First-principles data

unmodified copper (100), ordered monolayer of the thiol C11H24OS (R-SH → RS* + ½ H2, R = 11-hydroxyundecyl), 5.26 molecules per nm², 2 per cell; rev-vdW-DF2 (remark: not checked against measurements); bare-substrate work function 4.82 eV